compound & space group & system & functional & remark & result \\
\hline
bixbyite In2O3 & Ia-3 & Mg on In's site, on the In site with 6 O neighbours at a mean 2.19 Å, net spin 1 μB at charge 0 and 0 μB at charge -1, in a metastable form at charge -1 & DD-r2SCAN & the same atoms are lower as another defect; such values missed their lab check & effective harmonic phonon energy of the q = 0 potential energy curve in the 0/-1 configuration coordinate diagram 29 meV; relaxation energy in charge state -1, from the equilibrium geometry of charge state 0 1.46 eV; S (q = -1, from the q = 0 geometry) 36; effective harmonic phonon energy of the q = -1 potential energy curve in the 0/-1 configuration coordinate diagram 38 meV; photoluminescence linewidth at 0 K for recombination of a conduction-band electron with the defect in charge state 0 0.55 eV \\
monoclinic hafnia & P2$_1$/c, monoclinic & vacancy–vacancy defect pair (V$_\text{O}$–V$_\text{Hf}$), 3-fold Hf-coordinated O site, mean distance 2.08 Å, total magnetic moment 1 μB for q = +1 and 0 μB for q = 0 & DFT-r2SCAN & such values missed their lab check & effective harmonic phonon energy of the q = +1 potential energy curve in the +1/0 configuration coordinate diagram 20 meV; relaxation energy in charge state 0, from the equilibrium geometry of charge state +1 1.49 eV; S (q = 0, from the q = +1 geometry) 49; effective harmonic phonon energy of the q = 0 potential energy curve in the +1/0 configuration coordinate diagram 26 meV; photoluminescence linewidth at 0 K for recombination of a conduction-band electron with the defect in charge state +1 0.49 eV \\
wurtzite gallium nitride & P6$_3$mc, hexagonal & Ca–Be defect pair (Ca$_\text{Ga}$–Be$_\text{Ga}$), total magnetization (μB): 1 for q = +1, 0 for q = 0 & DFT-HSE06 & such values missed their lab check & effective harmonic phonon energy of the q = +1 potential energy curve in the +1/0 configuration coordinate diagram 47 meV; relaxation energy in charge state 0, from the equilibrium geometry of charge state +1 1.07 eV; S (q = 0, from the q = +1 geometry) 23; effective harmonic phonon energy of the q = 0 potential energy curve in the +1/0 configuration coordinate diagram 44 meV; photoluminescence linewidth at 0 K for recombination of a conduction-band electron with the defect in charge state +1 0.55 eV \\
IGZO & P2/m, monoclinic & vacancy–Ga defect pair (V$_\text{In}$–Ga$_\text{Zn}$), cation-ordered model, 6-fold O-coordinated In site, mean neighbour distance 2.19 Å, spin moment 2 μB at charge +2 and 1 μB at charge +1 & DFT-HSE06 & the same atoms are lower as another defect; such values missed their lab check & effective harmonic phonon energy of the q = +2 potential energy curve in the +2/+1 configuration coordinate diagram 27 meV; relaxation energy in charge state +1, from the equilibrium geometry of charge state +2 1.20 eV; S (q = +1, from the q = +2 geometry) 32; effective harmonic phonon energy of the q = +1 potential energy curve in the +2/+1 configuration coordinate diagram 33 meV; photoluminescence linewidth at 0 K for recombination of a conduction-band electron with the defect in charge state +2 0.50 eV \\
HZO & Pc, monoclinic & H–Sc defect pair (H$_\text{i}$–Sc$_\text{Hf}$), overall spin moment 1 μB when the defect charge is +1, 0 μB when it is 0, metastable arrangement when it is +1 & DFT-r2SCAN & one charge would lose its carrier to a band; such values missed their lab check & effective harmonic phonon energy of the q = +1 potential energy curve in the +1/0 configuration coordinate diagram 25 meV; relaxation energy in charge state 0, from the equilibrium geometry of charge state +1 0.95 eV; S (q = 0, from the q = +1 geometry) 22; effective harmonic phonon energy of the q = 0 potential energy curve in the +1/0 configuration coordinate diagram 35 meV; photoluminescence linewidth at 0 K for recombination of a conduction-band electron with the defect in charge state +1 0.54 eV \\
hafnium silicate & I4$_1$/amd, tetragonal & Fe at the Hf position, overall spin moment 7 μB when the defect charge is +1, 6 μB when it is 0, metastable arrangement when it is 0 & HISS & such values missed their lab check & effective harmonic phonon energy of the q = +1 potential energy curve in the +1/0 configuration coordinate diagram 32 meV; relaxation energy in charge state 0, from the equilibrium geometry of charge state +1 1.59 eV; S (q = 0, from the q = +1 geometry) 45; effective harmonic phonon energy of the q = 0 potential energy curve in the +1/0 configuration coordinate diagram 31 meV; photoluminescence linewidth at 0 K for recombination of a conduction-band electron with the defect in charge state +1 0.59 eV \\
beta-Si3N4 & P63/m & C on Si's site, net spin 1 μB at charge +1 and 0 μB at charge 0 & DD-r2SCAN & one vibration describes it poorly; such values missed their lab check & effective harmonic phonon energy of the q = +1 potential energy curve in the +1/0 configuration coordinate diagram 43 meV; S (q = 0, from the q = +1 geometry) 21; effective harmonic phonon energy of the q = 0 potential energy curve in the +1/0 configuration coordinate diagram 73 meV; photoluminescence linewidth at 0 K for recombination of a conduction-band electron with the defect in charge state +1 0.44 eV \\